We ran DFT-LDA on K₂ZnSi₂O₆ (space group C222₁) and found that its total magnetic moment per atom is 0.00 Bohr magnetons per atom.
When ThUAl₄ (space group F4̄3m) is calculated with r2SCAN meta-GGA, the total magnetic moment per atom is 0.66 Bohr magnetons per atom.
When CsAg₃MgTe₃ (space group Pmm2) is calculated with r²SCAN+rVV10, the total magnetic moment per atom is 0.00 Bohr magnetons per atom.
We ran r2SCAN meta-GGA on Ra₂PdAu (space group Fm3̄m) and found that its total magnetic moment per atom is 0.00 Bohr magnetons per atom.
We ran r²SCAN+rVV10 on TlBO3 (space group C2/c) and found that its total magnetic moment per atom is 0.00 Bohr magnetons per atom.
We ran r2SCAN meta-GGA on Zn₃S₂Cl₂ (space group Pm) and found that its total magnetic moment per atom is 0.00 Bohr magnetons per atom.
We ran r2SCAN meta-GGA on α-anhydrous magnesium chloride and found that its total magnetic moment per atom is 0.00 Bohr magnetons per atom.
When Cu₂ZnHfTe₄ (space group I4̄2m) is calculated with r²SCAN+D4, the total magnetic moment per atom is 0.00 Bohr magnetons per atom.
When LaLuSe₃ (space group Cmcm) is calculated with r²SCAN+rVV10, the total magnetic moment per atom is 0.00 Bohr magnetons per atom.
We ran r2SCAN meta-GGA on cubic rubidium magnesium hydride and found that its total magnetic moment per atom is 0.00 Bohr magnetons per atom.
We ran r2SCAN meta-GGA on Zr₆Au₂O (space group I4/mmm) and found that its total magnetic moment per atom is 0.00 Bohr magnetons per atom.
When TlHfF₇ (space group P4₂nm) is calculated with r2SCAN meta-GGA, the total magnetic moment per atom is 0.00 Bohr magnetons per atom.
When indium antimonate (InSbO₄) (space group I4₁md) is calculated with optB86b-vdW, the total magnetic moment per atom is 0.00 Bohr magnetons per atom.
When Mg2P3Cl (space group C2/c) is calculated with r2SCAN meta-GGA, the total magnetic moment per atom is 0.00 Bohr magnetons per atom.
When LiMg₅TaO₈ (space group Immm) is calculated with r2SCAN meta-GGA, the total magnetic moment per atom is 0.00 Bohr magnetons per atom.
When BaAl₂ (space group P6/mmm) is calculated with r2SCAN meta-GGA, the total magnetic moment per atom is 0.00 Bohr magnetons per atom.
We ran r2SCAN meta-GGA on Ti₃Mo₂Si₃ (space group P6₃/mcm) and found that its total magnetic moment per atom is 0.00 Bohr magnetons per atom.
When ordered Zr₀.₅Ti₀.₅O₂ (space group I4̄m2) is calculated with r2SCAN meta-GGA, the total magnetic moment per atom is 0.00 Bohr magnetons per atom.
When Cs2Pt3Ge4 (space group Ibam) is calculated with r²SCAN+rVV10, the total magnetic moment per atom is 0.00 Bohr magnetons per atom.
We ran r2SCAN meta-GGA on BaAcAl₆H (space group Pm) and found that its total magnetic moment per atom is 0.00 Bohr magnetons per atom.
When Pr₄MgNi (space group F4̄3m) is calculated with r2SCAN meta-GGA (remark: 4f moments left out), the total magnetic moment per atom is 0.00 Bohr magnetons per atom.
We ran r²SCAN+rVV10 on Cu2ScS2 (space group P-3m1) and found that its total magnetic moment per atom is 0.00 Bohr magnetons per atom.
We ran r²SCAN+rVV10 on YSbSe (space group I4/mmm) and found that its total magnetic moment per atom is 0.00 Bohr magnetons per atom.
When KYS₂ (space group R3̄m) is calculated with r²SCAN+rVV10, the total magnetic moment per atom is 0.00 Bohr magnetons per atom.